Relaxed structures from a DFT study of the gas-phase protolysis Ru(Me-amd)2(CO)2 + (CH3)2NNH2 → Ru(CH3N(CH3)NH)(Me-amd)(CO)2 + HMe-amd; HMe-amd: N,N'-dimethylacetamidine, Me-amd: N,N'-dimethylacetamidinate

They can include metastable forms and fragments. Learned potentials proposed many of the starting structures.

A free molecule (8 C, 16 H, 4 N, 2 O and 1 Ru atoms, singlet), relaxed in ωB97X-D3(BJ):
31
pbc="F F F"
Ru -0.204 -0.213 -1.173
C -1.707 -1.278 1.383
H -1.869 -0.364 1.974
H -2.448 -2.044 1.669
H -0.699 -1.654 1.568
N -1.839 -0.958 -0.042
C -3.218 -0.581 -0.364
H -3.478 0.345 0.17
H -3.916 -1.381 -0.061
H -3.316 -0.404 -1.443
N -1.25 -1.947 -0.878
H -1.923 -2.157 -1.61
C 0.787 2.885 -0.375
H 0.957 3.431 0.57
H -0.14 3.28 -0.817
H 1.614 3.137 -1.067
N 0.65 1.466 -0.177
C 1.421 0.724 0.6
C 2.518 1.231 1.496
H 3.496 1.047 1.022
H 2.51 0.698 2.457
H 2.427 2.308 1.685
N 1.131 -0.561 0.448
C 1.921 -1.644 0.977
H 2.929 -1.701 0.523
H 1.407 -2.592 0.758
H 2.05 -1.577 2.073
C -1.239 0.541 -2.522
O -1.83 1.062 -3.361
C 1.197 -0.451 -2.376
O 2.063 -0.647 -3.105

The products' complex (12 C, 26 H, 6 N, 2 O and 1 Ru atoms, singlet), relaxed in ωB97X-D3(BJ):
47
pbc="F F F"
Ru 0.705 -1.114 0.1
C 1.636 1.906 1.203
H 1.976 2.089 0.173
H 0.784 2.589 1.386
H 2.461 2.199 1.878
N 1.279 0.518 1.332
C 0.881 -0.068 2.451
C 0.837 0.58 3.809
H 1.34 -0.056 4.553
H -0.209 0.699 4.134
H 1.316 1.567 3.807
N 0.489 -1.309 2.22
C 0.022 -2.203 3.246
H -0.223 -3.175 2.795
H 0.784 -2.389 4.027
H -0.891 -1.837 3.756
C -2.276 -1.069 0.998
H -3.266 -1.117 0.514
H -1.909 -2.095 1.105
H -2.412 -0.668 2.018
N -1.316 -0.293 0.224
C -1.67 0.902 -0.166
C -2.996 1.504 0.239
H -3.071 2.562 -0.036
H -3.819 0.962 -0.252
H -3.145 1.412 1.324
N -0.845 1.61 -0.944
C -1.075 2.945 -1.44
H -1.989 3.031 -2.054
H -1.127 3.696 -0.633
H -0.222 3.213 -2.081
C 2.417 -1.82 0.126
O 3.481 -2.251 0.146
C 0.003 -2.666 -0.677
O -0.451 -3.623 -1.116
C 0.391 0.161 -3.958
H -0.42 0.829 -3.635
H 0.076 -0.346 -4.884
H 1.286 0.782 -4.188
N 0.652 -0.823 -2.921
C 1.67 -1.766 -3.35
H 2.645 -1.265 -3.549
H 1.832 -2.524 -2.571
H 1.348 -2.279 -4.27
N 1.027 -0.158 -1.716
H -0.021 1.049 -1.315
H 2.013 0.106 -1.808

The reactants' complex (12 C, 26 H, 6 N, 2 O and 1 Ru atoms, singlet), relaxed in ωB97X-D3(BJ):
47
pbc="F F F"
Ru 0.699 -1.1 0.15
C 0.099 -2.203 3.23
H -0.012 -3.196 2.772
H 0.805 -2.31 4.073
H -0.887 -1.92 3.645
N 0.577 -1.281 2.233
C 0.936 -0.028 2.452
C 0.835 0.688 3.77
H 0.004 1.411 3.731
H 1.755 1.254 3.977
H 0.651 -0.008 4.598
N 1.349 0.541 1.329
C 1.545 1.962 1.193
H 1.96 2.18 0.199
H 0.602 2.532 1.275
H 2.255 2.354 1.945
C -2.215 -0.93 1.121
H -3.228 -0.957 0.685
H -1.899 -1.972 1.251
H -2.302 -0.499 2.138
N -1.256 -0.229 0.283
C -1.599 0.975 -0.193
C -2.91 1.588 0.275
H -2.993 2.642 -0.012
H -3.764 1.049 -0.166
H -3.012 1.518 1.367
N -0.815 1.597 -1.041
C -1.137 2.913 -1.543
H -2.106 2.965 -2.076
H -1.15 3.694 -0.757
H -0.361 3.213 -2.267
C 2.415 -1.845 0.162
O 3.468 -2.298 0.191
C -0.088 -2.665 -0.527
O -0.596 -3.621 -0.899
C 0.394 0.018 -4.035
H -0.394 0.73 -3.752
H 0.074 -0.524 -4.937
H 1.321 0.586 -4.273
N 0.593 -0.933 -2.949
C 1.618 -1.908 -3.275
H 2.608 -1.432 -3.453
H 1.726 -2.631 -2.456
H 1.324 -2.452 -4.183
N 0.952 -0.229 -1.763
H 0.267 0.595 -1.614
H 1.891 0.168 -1.875
